DFT results

Crystal & Case & Method & Remark & Surface excess stress parallel to the cell edge of length 5.09 Å (positive values indicate tension) [N/m] & Surface stress f⊥ (perpendicular to the 5.09 Å cell edge, positive for tension) [N/m] & Magnitude of the shear component of the surface stress along the 5.09 Å axis [N/m] \\
\hline
free-standing HfO2 slab (parent phase: monoclinic P21/c, orientation: (011), cation layers: 7) & without adsorbed species & r²SCAN+rVV10 & not checked against measurements & -0.56 & 3.97 & 0.08 \\